ZrAgIn intermetallic [F-43m, cubic] / HSE06 hybrid DFT (remark: without LO-TO splitting) / highest-frequency Γ mode without LO–TO splitting: 187 1/cm
barium zirconium nitride BaZrN2 [P4/nmm, tetragonal] / GGA-PBEsol / atomic volume: 17.8 Å³/atom